Computed values

r2SCAN run on zinc-blende aluminium arsenide (F-43m), gold hopping between interstitial positions, path: the lowest for long-range travel, charge +1 (remark: a rival form or path lies close; not checked against measurements) finished: migration barrier at a hydrostatic volume change of -1.5% = 0.209 eV, migration barrier at a hydrostatic volume change of +1.5% = 0.257 eV, migration barrier at -2% biaxial strain in the (001) plane in the most favourable orientation = 0.174 eV, migration barrier at +2% biaxial strain in the (001) plane in the most favourable orientation = 0.224 eV, migration barrier at -1% strain under uniaxial stress along [110] in the most favourable orientation = 0.225 eV, migration barrier at +1% strain under uniaxial stress along [110] in the most favourable orientation = 0.241 eV
HSE06 run on As vacancy–N complex in the interface region of Al2O3 on the Ga-terminated (001) surface of GaAs, 1.7 Å into the GaAs from interface 1, the upper cation-terminated (001) face of GaAs against Al2O3 (remark: one site in one model; the defect moves or rebonds away from this site; includes a wider rearrangement of the stack; not checked against measurements) finished: binding energy (positive if bound) relative to a free N atom (charge 0 before and after) = 5.84 eV
r2SCAN run on amorphous Ga-Zn mixed oxide with a molar Ga-to-Zn ratio of 5:1, O atom (bonded to 2 Ga and 1 Zn; 3.45 Å from the defect) at interstitial H (charge +1; as a hydroxyl; nearest metals Ga at 2.4 Å, Ga at 2.4 Å, Ga at 2.5 Å, Ga at 2.9 Å and Zn at 3.1 Å) (remark: not checked against measurements; a learned potential made the glass; without the cell's charged background, about 0.2 eV higher per unit of positive charge; with the core hole its sign may differ) finished: initial-state O 1s binding-energy shift (relative to its element's mean in the defect-free film) = -0.13 eV, initial-state O 1s binding-energy shift (relative to the same atom without the defect) = 0.49 eV
HSE06 run on wurtzite-structure Al0.67Sc0.33N containing 4.17 at.% calcium and 4.17 at.% hafnium relative to total cations, stress-free, one quasi-random Al28Sc16Hf2Ca2N48 cell, single domain (remark: not checked against measurements) finished: piezoelectric constant e33 = 2.58 C/m², piezoelectric constant e31 = -0.70 C/m², piezoelectric constant e15 = -0.25 C/m², piezoelectric constant e31,f of a clamped film = -2.50 C/m²